DFT results

ordered TaAs₁.₂₅P₀.₇₅ (P1, no. 1) by M06-SX (remark: doubtful: it includes the strain energy of another functional's geometry) => enthalpy of mixing ΔH_mix from the C2/m end members TaAs₂ and TaP₂ 12.01 meV/atom
Ta2AsP3 (P1) by HSE06 (remark: doubtful: it includes the strain energy of another functional's geometry) => enthalpy of mixing ΔH_mix from the C2/m end members TaAs₂ and TaP₂ 6.535 meV/atom